Calculated properties

According to r2SCAN's bands fitted to HSE06's (with spin-orbit coupling), aluminium monoxycarbide (space group R-3m, No. 166) has an energy gap Eg of the band structure used, at the HSE06+SOC level of 1.76 eV.

According to r2SCAN's bands fitted to HSE06's (with spin-orbit coupling), AgCuCdSiTe4 (space group I-4) has an energy gap Eg of the band structure used, at the HSE06+SOC level of 1.25 eV.

At the r2SCAN's bands fitted to HSE06's (with spin-orbit coupling) level, Al1 Cd1 S1 Sb1 (space group R3m, No. 160) shows an energy gap Eg of the band structure used, at the HSE06+SOC level of 0.83 eV.

At the r2SCAN's bands fitted to HSE06's (with spin-orbit coupling) level, monoclinic digallium trisulfide (space group Cc, No. 9) shows an energy gap Eg of the band structure used, at the HSE06+SOC level of 2.92 eV.